* Li4(BH4)Cl3 in No. 159: PBEsol e_33,max 0.57 C/m², maximum effective transverse piezoelectric coefficient e31,f 0.43 C/m²
* Sc2TiAg3C2 in R-3m: r²SCAN crystallographic density D_x 6.52 g/cc, E_compound − E_competing phases 64 meV per atom, cohesive energy E_c 5.02 eV/atom, N(E_F) 0.30 per eV per atom
* Al3B4N in No. 8: r²SCAN magnetization M 0.00 μB per atom
* In3P2SI in Pmn21: r2SCAN+rVV10 crystallographic density D_x 4.64 g/cc, E_compound − E_competing phases 33 meV per atom, cohesive energy E_c 3.26 eV/atom
* thallium(I) difluorophosphate in No. 80: r²SCAN crystallographic density D_x 4.89 g/cc, E_compound − E_competing phases 21 meV per atom, cohesive energy E_c 4.44 eV/atom
* YbAgAs in No. 189: PBEsol, Reuss's bound at 300 K Reuss lower bound on the bulk modulus at room temperature from GGA-PBEsol 72 GPa
* Na2Au3Be in No. 166: r²SCAN magnetization M 0.00 μB per atom
* Li4Ti11B6O12 in No. 150: r²SCAN crystallographic density D_x 4.61 g/cc, cohesive energy E_c 6.28 eV/atom, N(E_F) 0.158 per eV per atom
* potassium yttrium carbonate in No. 149: r²SCAN formation energy per atom -2.29 eV/atom
* ThNiSi in No. 194: r²SCAN formation energy per atom -0.82 eV/atom
* K2Ag3BH4 in R3: r2SCAN+rVV10, from the optical spectrum Drude plasma frequency 4.78 eV
* CaPtCd in No. 62: r²SCAN current spin polarisation (positive for majority spin) 0.0 %, ω_p,max/ω_p,min 1.07
* rubidium trifluorocadmate in No. 148: r²SCAN formation energy per atom -2.66 eV/atom
* Cs3SbTe3 in No. 160: HSE06 theoretical lowest direct bandgap 1.88 eV
* AcF3 in P63/mmc: r2SCAN+rVV10 magnetization M 0.00 μB per atom
* Th2Cd17 in No. 166: r²SCAN formation energy per atom -0.11 eV/atom